DFT results

Calculations on Rh(CH$_2$CHCH$_2$)(CO)$_2$(a) → Rh(CH$_2$CHCH$_2$)(CO)(a) + CO(a) on hydrogen-precovered rhodium (211) at 11.2 H nm⁻² (in-plane cell area 1.07 nm²) with RPBE//rev-vdW-DF2 (remark: it binds differently on the clean surface) yield an energy of the transition state less that on the clean surface, both relative to the gas of 1.31 eV.

With r2SCAN+rVV10//rev-vdW-DF2, we obtain for the reaction Ru(C2H5)Cp(CO)2* → Ru(C2H5)Cp(CO)* + CO* on Ru(10-15) precovered with 11.8 H per nm² (in-plane cell area 1.69 nm²) (remark: the same calculation in rev-vdW-DF2 missed its lab check on clean surfaces' barriers; the saddle has no imaginary mode on a rigid slab; it binds differently on the clean surface) an energy of the transition state less that on the clean surface, both relative to the gas of 1.32 eV.